Calculated properties

According to r²SCAN, V14MoAu in P4/mmm, No. 123 has a logarithmic volume derivative of the magnetic moment of 9.74 and a bulk modulus of elasticity of 171 GPa. At the r²SCAN+rVV10 level, Na3LaAc2S6 in C2/m shows a cell volume per atom of 26 Å3/atom. According to r²SCAN, TaAu8 in I4/mmm, No. 139 has a Bader partial charge averaged over Ta sites of 1.39 e and a Bader partial charge averaged over Au sites of -0.17 e. At the r²SCAN level, Sr2PtGa2 in C2/m, No. 12 shows a modulus of rigidity of 19.3 GPa, a modulus of elasticity of 51.0 GPa, a Poisson ratio (ν) of 0.32, a ρ of 6.31 g/cc, a bulk modulus of elasticity of 45.0 GPa and an A^U of 0.40. At the r²SCAN level, Li4Cu2GaGe in P-4m2, No. 115 shows a partial DOS of Cu 3d states at E_F per eV and Cu atom of 0.13, a partial DOS of Ga 4s states at E_F per eV and Ga atom of 0.046, a partial DOS of Ga 4p states at E_F per eV and Ga atom of 0.73, a partial DOS of Ge 4s states at E_F per eV and Ge atom of 0.030 and a partial DOS of Ge 4p states at E_F per eV and Ge atom of 0.67. According to r²SCAN, Ca7CuPt2O12 in C2 has an electron effective mass m_e* at 2° from c of 3.6 m_0 and a m_e* at 2° from the (100) plane normal of 32 m_0. According to r²SCAN, Zr2GaSi in Amm2, No. 38 has a 3p orbital population per Si atom (occupied states) of 2.9 and a mean energy of the filled silicon 3p states measured from the Fermi level of -3.14 eV. According to r²SCAN+U shifted to the HSE06 gap, AcFeO3 in Imma, No. 74 has a static refractive index n(0) of 2.22, an electronic part of the relative permittivity (ε_el) of 4.91, a n at 589 nm of 2.29, a Δn (long-wavelength limit) of 0.020, a 589 nm birefringence of 0.022 and an Abbe number (ν_d) of 21. At the HSE level, RbDyCdBr6 in P-31c, No. 163 (remark: 4f levels left out) shows a calculated E_g of 4.7 eV. At the r²SCAN+rVV10 level, C12H16Br2MnN8 in C2/c, No. 15 shows an electron density-of-states effective mass of 3.1 m_0, an effective conduction band density of states (300 K) of 1.4e+20 cm^-3, a separation between the lowest conduction band and the next one of the same spin of 0.00 eV, a spin splitting between the conduction band edges of 0.64 eV, a hole DOS mass m_dh of 15 m_0 and a valence-band effective DOS at 300 K of 1.5e+21 cm^-3. According to r²SCAN, NiGe in P6_3/mmc, No. 194 has a mean atoms-in-molecules (AIM) basin volume for Ni of 12.1 Å³ and a mean atoms-in-molecules (AIM) basin volume for Ge of 15.4 Å³. At the r²SCAN shifted to the HSE06 gap level, SrZrGe2O7 in C2, No. 5 shows a direct absorption onset at α = 1 μm⁻¹ of 5.94 eV, a calculated absorption edge offset above E_g of 0.13 eV, a direct absorption onset at α = 10 μm⁻¹ of 6.64 eV, an absorption coefficient at 589 nm from direct transitions of 0.00 per μm and a maximum theoretical PV efficiency for a 0.5-micrometer-thick absorber (direct absorption only) of 0.0 %.